{"formula": "Ti11PdP8", "sg": "Pbam", "xc": "r²SCAN", "mean Bader basin volume V_Bader of Ti [Å3]": 10.4, "mean Bader basin volume V_Bader of Pd [Å3]": 17.7, "mean Bader basin volume V_Bader of P [Å3]": 21.1}
{"formula": "AlMnHf", "sg": "Imma, No. 74", "xc": "r²SCAN", "mean Bader basin volume V_Bader of Hf [Å3]": 16.8, "mean Bader basin volume V_Bader of Mn [Å3]": 18.0, "mean Bader basin volume V_Bader of Al [Å3]": 15.2}
{"formula": "Sb5P6O24", "sg": "P1, No. 1", "xc": "r²SCAN", "mean Bader basin volume V_Bader of Sb [Å3]": 15.8, "mean Bader basin volume V_Bader of P [Å3]": 2.8, "mean Bader basin volume V_Bader of O [Å3]": 15.9}
{"formula": "C13H16ClNOS", "sg": "P-1", "xc": "r2SCAN+rVV10", "mean Bader basin volume V_Bader of C [Å3]": 10.2, "mean Bader basin volume V_Bader of H [Å3]": 6.1, "mean Bader basin volume V_Bader of O [Å3]": 15.5, "mean Bader basin volume V_Bader of N [Å3]": 10.5, "mean Bader basin volume V_Bader of S [Å3]": 21.6, "mean Bader basin volume V_Bader of Cl [Å3]": 33.1}